Q: What does r2SCAN+rVV10 give for a capacitor at V = 0 (film: wurtzite Al₀.₇₅Y₀.₂₅N (0001), both electrodes: ZrN (111) with Zr termination) (8 cation layers thick, ordered alloy with zigzag minority-cation chains, rock-salt ZrN strained to match the film, abrupt single-domain model, interface with the polarization pointing away from it) (remark: not checked against measurements)?
A: The interfacial Y–Zr contact density (Y in the film, Zr in the electrode) is 8.1 per nm², the min. contact length (film Y to electrode Zr) is 3.14 Å and the average length of interfacial contacts between Y atoms of the film and Zr atoms of the electrode is 3.19 Å.